Computed values

Crystal; Space group; Functional; Enthalpy of formation [eV/atom]
ordered AlP₀.₅As₀.₅; Cm, no. 8; PET-OMat-S (machine-learned potential); -0.55